DFT results

At the HSE06 level, Zn₂AlIn₃O₈ in R3̄m (remark: doubtful: it includes the strain energy of another functional's geometry) shows an energy of mixing from ZnAl2O4 and ZnIn2O4 in the Fd-3m structure of 53.05 meV/atom.